Computed values

- BaMo3O10(001) surface (P2_1/c, #14), top layer O, then O and Ba, from the bulk band edges: r2SCAN meta-GGA EA 4.29 eV
- MgHgS2 (R3m), (10-14) surface, ending in half a plane of MgHg over S, from the bulk band edges: HSE06 hybrid DFT EA 5.16 eV